DFT (r2SCAN) predicts that a neutral vacant Ag site (Va_Ag) (next to 4 Ag and 4 Zn) in La3Ag3Zn8 (C2/m) (supercell size: 28 atoms, reference: pure elements) has an E_f of 1.47 eV.